First-principles data

formula & symmetry & case & method & result \\
\hline
Br$_4$CsK$_3$ & #229 & substitutional S on the Br site, 1 in 16 & DFT (PBE) & substitution energy 2.9 eV \\
Co$_3$Pd$_2$ (001) & #12 & 12.3 Å film & DFT (PBEsol) & mean distance to the nearest neighbour 2.459 Å; distance between the film's outermost nuclei 11.37 Å; shortest distance between two atoms 2.396 Å \\